In experiments on bulk ZnO (P63mc), the band gap is 3.4 eV (0 K). PBE+D3 predicts that the (10-10) face of zincite (ZnO) (8.4 Å film) has a calculated direct band gap of 1.237 eV.
PBE0@PBE predicts that the ordered Mg0.5Cd0.5Se(1 1 0) surface (I-42d) (10.6 Å film) has a calculated direct band gap of 3.523 eV.